formula & space group & system & method & result \\
\hline
Zn$_2$GeSiP$_4$ & I-4, no. 82 & - & r2SCAN meta-GGA & linear strain along a (%) per 1% increase in volume 0.34; per cent change in c-axis length for a unit-cell volume change of 1 per cent 0.32 \\
MgZn7O8 & Cm & - & r2SCAN meta-GGA & ΔE$_f$ -1.8 eV per atom \\
CsPrS$_2$ & R-3m, no. 166 & - & r2SCAN and r2SCAN+rVV10 & ε$_∞$ 4.65; ionic dielectric constant 7.81; refractive index n 2.16; birefringence Δn 0.183; reflectivity below the band gap 0.134; electronic polarizability volume 16.5 Å³ per formula unit \\
CaTiO3 & P21/c & at 300 K & r2SCAN meta-GGA & lattice thermal conductivity κ$_L$ of an individual 100 nm crystallite along the a axis 3.5 W/mK; lattice contribution to the thermal conductivity along b within one grain of size 100 nm 3.6 W/mK; lattice thermal conductivity along the c axis within a single 100 nm grain 3.2 W/mK \\